Computed values

Rb2YScSe3S (Pm) by r²SCAN (remark: doubtful) -> m_e* 0.68 m₀
Sc2C (P63mc) by GGA-PBEsol (remark: doubtful) -> ab-plane electron-phonon resistivity at room temperature 38.63 micro-ohm cm, e-ph resistivity at room temperature (I ∥ c) 156.8 micro-ohm cm, total EPC strength λ 0.274, electron MFP at room temperature 4.165 nm